Calculated properties

compound & space group & system & theory & remark & highest-frequency Γ mode without LO–TO splitting [1/cm] \\
\hline
tetragonal PdV$_{5}$ & P4/mmm & on the lattice of Ti5Pd & DFT-r2SCAN & without LO-TO splitting & 257 \\